With PBE0-D3(BJ)/SMD//B3LYP-D4 with 12 explicit outer waters, we obtain for the aqueous equilibrium [Ag(H2O)4]⁺ + CH2N5⁻ ⇌ [Ag(CH2N5)(H2O)] + 3 H2O (ligand, in any protonation state: 5-aminotetrazolate) (remark: the same calculation in ωB97M-V/SMD missed its lab check; the method's mean absolute error on like measurements is 2.2 log units) a log10 of the binding constant at 25 °C of 4.3.

With RPBE, we obtain for asymmetric Σ33 CSL boundary in bcc Mo with interstitial C, planes (-2 -13 5)/(-3 -3 2), misorientation 33.6° (ML-potential energy ranking 1 of 76 (1 = lowest energy), solute loading 0.72 atoms per nm²) (remark: not checked against measurements) a segregation energy from its most stable site in bulk Mo (negative if bound) of -2.02 eV.

With RPBE//r2SCAN+rVV10, we obtain for the reaction Hf(CH3)* + F* + CH4(g) → Hf(CH3)2* + HF(g) at a top Hf atom (originally bonded to 6 F) on HfF4 (100) (A = 1.52 nm² per surface cell) (remark: not checked against measurements) a reaction energy of the ligand's uptake of 2.70 eV.

With optB88-vdW//rev-vdW-DF2, we obtain for CH3CH2CO adsorbed on Co(0001) (remark: the same calculation in rev-vdW-DF2 missed its lab check) a formation energy (against CH4(g), H2O(g) and H2(g)) of 2.23 eV.

With HSE06 on r2SCAN geometries, we obtain for an In atom (bonded to 5 O; 3.93 Å from the defect) at interstitial H (charge -1; as a hydroxyl; nearest metals Ga at 2.4 Å, Ga at 2.5 Å, In at 2.6 Å, Ga at 2.7 Å and In at 2.9 Å) in amorphous In-Ga-Zn oxide (In:Ga:Zn = 1:4:1) (remark: such values missed their lab check, which had only other elements; a learned potential made the glass; metals trap two of the electrons, and in HSE06 such forms are almost never as stable as charge +1; includes a lasting rearrangement of the glass) a quadrupole coupling C_Q of ¹¹⁵In of 228 MHz.

Calculations on the gas-phase dissociative electron attachment e⁻ + SnCl2(NEtMe) → SnCl2 + NEtMe⁻ with PBE0-D3(BJ)//ωB97X-D3(BJ) (remark: not checked against measurements) yield a thermochemical threshold energy at 0 K of 0.56 eV.

Calculations on interstitial Si in zinc-blende GaAs (space group F-43m) (in the lowest form on its migration path) with DFT-r2SCAN (remark: this method missed its lab check) yield a lowest principal value of the elastic dipole (positive if it expands the crystal) (charge +2, Fermi level at the valence band top) of 7.8 eV, a middle principal value of the elastic dipole (positive if it expands the crystal) (charge +2, Fermi level at the valence band top) of 9.6 eV and a highest principal value of the elastic dipole (positive if it expands the crystal) (charge +2, Fermi level at the valence band top) of 9.6 eV.

Calculations on interstitial H in amorphous In-Ga-Zn oxide (In:Ga:Zn = 1:3:2) (168-atom sample no. 5) with HISS + transition-state theory with r2SCAN prefactors (remark: a learned potential made the glass; the activation energy is too high, to judge by measurements; the highest saddle's energy is only estimated) yield a log10 of the defect's diffusivity in cm²/s (charge +1, at 100 °C) of -21.6, a log10 of the defect's diffusivity in cm²/s (charge +1, at 200 °C) of -17.3, a log10 of the defect's diffusivity in cm²/s (charge +1, at 300 °C) of -14.5 and a log10 of the defect's diffusivity in cm²/s (charge +1, at 400 °C) of -12.5.

With LAK on r2SCAN geometries, we obtain for an In atom (bonded to 5 O; 3.60 Å from the defect) at an O vacancy (charge 0; the missing O was bonded to 1 In, 1 Ga and 1 Zn; nearest metals Ga at 1.4 Å, In at 1.8 Å, Zn at 2.0 Å, In at 3.6 Å and In at 3.8 Å) in amorphous indium gallium zinc oxide with an atomic ratio of In:Ga:Zn = 2:1:1 (remark: such values missed their lab check, which had only other elements; a learned potential made the glass) a quadrupole coupling C_Q of ¹¹⁵In of 282 MHz.

Calculations on the C2/m CuAl(010)/C2/m CuAl(010) interface containing 7.4 × 10¹⁴ F atoms/cm² (layers listed bottom to top, close-packed directions aligned) with RPBE (remark: the same calculation in r2SCAN missed its lab check; an idealized interface; a lower structure may exist) yield a work of separation (at the weakest cut) of 0.76 J/m².

With CCSD(T)//ωB97X-D3(BJ), we obtain for the gas-phase dissociative ionization e⁻ + SbH2I → SbH2⁺ + I + 2 e⁻ (remark: not checked against measurements) a thermochemical threshold energy at 0 K of 10.62 eV.

Calculations on Ga-site Fe in monoclinic gallium(III) oxide (Ga site, CN = 6 (O), d_avg = 2.00 Å, M = 5 μB (q = 0), 4 μB (q = -1)) with DD-r2SCAN (remark: this level is far from its measurements; such barriers missed their lab check, and real ones can be far lower) yield a classical capture barrier from the configuration-coordinate curves (electron capture at charge 0) of 0.00 eV and a Marcus capture barrier (electron capture at charge 0) of 0.00 eV.

Calculations on InMe3 adsorbed on amorphous Al2O3 with 7.2 F per nm² (molecular adsorbate, areal density 0.90 nm⁻²) with rev-vdW-DF2//r2SCAN+rVV10 (remark: not checked against measurements; one small patch, and a learned potential made the glass; the surface is metastable, as it has a lower form; at best metastable, as a reacted form is lower in r2SCAN+rVV10; a bond of the surface opens) yield an adsorption energy (negative if bound) of -0.85 eV.

With LAK on r2SCAN geometries, we obtain for an H atom (neighbours Zn at 1.76 Å (which has 3 O), Zn at 1.78 Å (4 O); nearest O at 2.26 and 2.35 Å) with the most spin in its sphere at interstitial H (charge 0; as H on metal; nearest metals Zn at 1.8 Å, Zn at 1.8 Å, In at 2.7 Å, Ga at 2.9 Å and In at 3.1 Å) in amorphous InGaZnO4 of low density (4.75 g/cm³) (remark: a learned potential made the glass; the structure isn't a minimum in HSE06; this form is never the stable one in HSE06) a net s spin on the atom (in its PAW sphere) of 0.186 electrons.

With DFT-r2SCAN, we obtain for interstitial B in zinc-blende SiGe (space group F-43m) (an ordered alloy, in its lowest form at each charge) (remark: not checked against measurements) a transition level above valence band (+1/-1) of 0.44 eV, a pressure coefficient of the transition level's height above the valence band (+1/-1) of 9 meV/GPa and a pressure coefficient of the transition level's depth below the conduction band (+1/-1) of -26 meV/GPa.

With RPBE on rescaled PBEsol geometries, we obtain for the (5 4 -3) surface of MoSi2 (molybdenum disilicide) (C11b structure, unreconstructed, vicinal to (110)) (remark: not checked against measurements) a work function of 4.01 eV.

With DFT-HSE06, we obtain for a vacancy of Al next to interstitial H in wurtzite AlN (space group P63mc) (charge +1, spin 3/2, about Cs symmetry, nucleus: Al with 4 N at 1.87 to 1.89 Å, 1.89 Å from the atom with the most spin, mean of 2 alike) (remark: a state with opposed spins is lower; the ground state is unsure) a quadrupole coupling eQVzz/h of ²⁷Al of 4.23 MHz, a field-gradient asymmetry η of 0.16, a net spin on the atom (in its Voronoi cell) of 0.000 electrons, a net s spin on the atom (in its PAW sphere) of -0.003 electrons, a net p spin on the atom (in its PAW sphere) of -0.006 electrons and a net d spin on the atom (in its PAW sphere) of 0.004 electrons.

Calculations on 3C-SiC:Ge (F-43m, [Ge] = 3.0×10²¹ cm⁻³, 6.25% of C sites) (periodic neutral impurities, r2SCAN lattice of the undoped host, spin-orbit coupling neglected) with TASK on r2SCAN geometries (remark: not checked against measurements; the conduction band edge is ill-defined) yield a shift on doping of the lowest level into which the conduction band edge splits of -0.494 eV, a spectral weight of the lowest level into which the conduction band edge splits of 31 %, a shift on doping of the second-lowest level into which the conduction band edge splits of 0.139 eV and a spectral weight of the second-lowest level into which the conduction band edge splits of 65 %.

With ωB97M-V/SMD//B3LYP-D4, we obtain for the aqueous cleavage of the Ge-O bond of GeF3-OSiH3 (a cluster model of SiGe's oxide) by H2O2 (keeping its O-O bond) (1 M etchant, 3 more waters treated explicitly, associative channel) (remark: this method missed its lab check) an electronic energy of the fourth transition state relative to the separated reactants (Ge-O breaks) of -54.1 kJ/mol and an electronic energy of the product complex relative to the separated reactants of -67.2 kJ/mol.

With ωB97X-D3(BJ), we obtain for gaseous Ni(allyl)⁻ (triplet, anion of: (allyl)nickel) a shortest Ni-C distance (center to ligand) of 2.004 Å and a longest Ni-C distance (center to ligand) of 2.139 Å.

With r2SCAN-D4//ωB97X-D3(BJ), we obtain for gaseous RuI2⁺ (sextet, cation of: ruthenium diiodide) (remark: a ground state's spin is unsure) an electronic energy of the quartet relative to the sextet of 0.03 eV.

Calculations on the reaction Al(C2H5)I* → Al(C2H5)* + I* on Al-terminated Al3Ta(110) with rev-vdW-DF2 (remark: the saddle has no imaginary mode on a rigid slab) yield a Al-I distance in the transition state (breaking bond) of 4.97 Å and a zero-point correction to the forward barrier of -0.01 eV.

With r2SCAN+rVV10, we obtain for m-HfO2(-111) with 2.3 terminal and 2.3 bridging OH nm⁻², after Cl substitution of 0.8 OH nm⁻² (A = 1.31 nm² per surface cell) (remark: from a provisional projection) a mean ICOHP of the intact back bonds to O before the modification (surface Hf bonded to 1 Cl of the added atoms) of -4.13 eV and a mean ICOHP of the intact back bonds to O after the modification (surface Hf bonded to 1 Cl of the added atoms) of -4.37 eV.

Calculations on an interstitial N2 molecule in amorphous In-Ga oxide (In:Ga = 1:2) (at a site beside a void where it rests at charge 0 as an N2 molecule, with N bonded to no metal, and N bonded to no metal, Fermi level at the conduction band minimum, against N2 gas) with HISS (remark: a learned potential made the glass; not checked against measurements; without dispersion; one site in one model) yield a formation energy (charge 0) of 2.47 eV.

With r2SCAN+rVV10, we obtain for the reaction Si-H + H2S → Si-SH + H2 of one molecule with one Si-H bond in hydrogenated amorphous silicon carbon nitride (SiCN:H) with 39 at.% H (model composition Si36N22C28H54) (at one 1.49 Å bond picked as typical, with the attacked Si bonded to H at 1.49, N at 1.74, N at 1.75 and C at 1.88 Å, and the leaving H to 1 Si, in the product) (remark: the glass is a bond-switching model) a distance from the attacked Si to the molecule's S of 2.16 Å.

With RPBE on r2SCAN+rVV10 geometries, we obtain for one silver atom on free-standing monolayer 1H-MoS2 with a vacancy of one molybdenum and all its six sulfur neighbours (remark: the same calculation in r2SCAN+rVV10 missed its lab check; the empty opening is metastable) a binding energy (at its deepest site, against the free atom, positive if bound) of 3.65 eV and an energy relative to an adatom on the pristine sheet (at its deepest site) of -3.49 eV.

With r2SCAN-D4//PBE0-D3(BJ), we obtain for the gas-phase reaction SnCl3(OSiH3) → SnCl3 + OSiH3 (remark: not checked against measurements) a bond dissociation enthalpy at 298 K of 344.8 kJ/mol.

With RPBE on r2SCAN+rVV10 geometries, we obtain for single vanadium adatom on suspended monolayer GaS without defects (remark: not checked against measurements; assumes that the spin changes freely) a barrier to pass through the sheet from its deepest site of 1.46 eV.

Calculations on one N atom in Pt(111) (substitutional site, top surface layer) (N moves off-site on relaxation) with RPBE on rescaled rev-vdW-DF2 geometries (remark: the same calculation in rev-vdW-DF2 missed its lab check on pure metals; metastable, as a structure with a displaced host atom lies lower) yield a substitution energy (N taken from gaseous NH3 minus 3/2 H2, Pt returned to solid Pt) of 2.48 eV and a segregation energy (from the like site 4.6 Å deep, negative if this site is favored) of -0.95 eV.

Calculations on HfO2 (polar orthorhombic Pca2₁) doped with Sr on 3.12% of the cation sublattice and charge-balanced by vacancies on 1.56% of O sites (Hf31SrO63 SQS (one configuration), (001) film strained biaxially by -2%, collective polarization reversal, anions crossing the cation planes, Pbcm-mediated) with DFT-PBEsol (remark: not checked against measurements) yield a switching barrier of 141.0 meV per formula unit, an energy of the reversed state relative to the start, with the dopants left in place of -0.2 meV per formula unit and a spontaneous polarization (half the charge switched along c) of 64.7 μC/cm².

Calculations on an O atom (bonded to 3 In and 1 Ga; 2.67 Å from the defect) at an O vacancy holding one H (charge +1; as H on metal; the missing O was bonded to 3 In and 1 Ga; nearest metals Ga at 1.9 Å, In at 2.2 Å, In at 2.5 Å, In at 2.8 Å and In at 3.2 Å) in amorphous InGaO_x (In/Ga = 1/1) with HSE06 on r2SCAN geometries (remark: such values missed their lab check; a learned potential made the glass) yield a quadrupole coupling C_Q of ¹⁷O of -1.45 MHz.

With PBE0-D3(BJ)//ωB97X-D3(BJ), we obtain for the gas-phase dissociative electron attachment e⁻ + AlHMe → AlH⁻ + CH3 (remark: not checked against measurements) a thermochemical threshold energy at 0 K of 1.74 eV.